Simulation summary

With DFT-PBEsol, we obtain for TaNbSi3C5 (space group P3m1) a shear modulus (Hill average) of 104.1 GPa, a Young's modulus (Hill average) of 267.5 GPa, an elastic constant C11 of 397.4 GPa, an elastic constant C12 of 118.5 GPa, an elastic constant C13 of 109.7 GPa and an elastic constant C33 of 393.7 GPa.
Calculations on Hf$_4$C$_2$AsSe (space group P$\bar{6}$m2, #187) with DFT-PBEsol yield a formation energy of -1.15 eV/atom.
Calculations on AlVO$_4$ (space group F$\bar{4}$3m, #216) ((001) in-plane biaxial strain of +2%, no out-of-plane cell relaxation) with BLYP+U (remark: without LO-TO splitting) yield a highest zone-center phonon of 944 cm-1.
With HISS, we obtain for Z phase (TaCrN) a volume of 10.8 Å³/atom.